Calculations on the (Li_Al–V_N) defect complex in wurtzite AlN (No. 186) (charge +2, spin 1/2, about Cs symmetry, nucleus: N with 4 Al at 1.89 to 1.90 Å, 2.9 Å from the atom with the most spin, mean of 2 alike) with r2SCAN on HSE06 geometries yield a ¹⁴N nuclear quadrupole coupling constant of 0.32 MHz and a spin density integrated over the atom's Voronoi cell of 0.052 electrons. Calculations on the (B_Ga–F_N) defect complex in wurtzite GaN (No. 186) (charge +1, spin 1/2, about C1 symmetry, nucleus: N with 4 Ga at 1.93 to 1.95 Å, 1.95 Å from the atom with the most spin) with r2SCAN on HSE06 geometries (remark: this charge is never the stable one) yield a ¹⁴N nuclear quadrupole coupling constant of 0.10 MHz and a spin density integrated over the atom's Voronoi cell of 0.072 electrons.